Calculated properties

- MoOCl3* → MoOCl2* + Cl* on Mo(110) precovered with 10.7 CO/nm², supercell area of 1.12 nm²: optB88-vdW//rev-vdW-DF2 (remark: the same calculation in rev-vdW-DF2 missed its lab check on clean surfaces' barriers; the saddle has no imaginary mode on a rigid slab; the top lies below the separated reactants or products) energy of the transition state relative to the gas-phase reactant -0.73 eV, energy of the transition state less that on the clean surface, both relative to the gas 4.37 eV
- elementary step Ru(acac)3* → Ru(CH3C(O)CHC(CH2)O)(acac)2* + H* on Ru(10-15) with 10.6 B nm⁻² preadsorbed, 1.69 nm² cell, acac: acetylacetonate: optB88-vdW//rev-vdW-DF2 (remark: the same calculation in rev-vdW-DF2 missed its lab check on clean surfaces' barriers; the surface itself rearranges; the search may have missed a lower arrangement of the layer) energy of the transition state relative to the gas-phase reactant -2.66 eV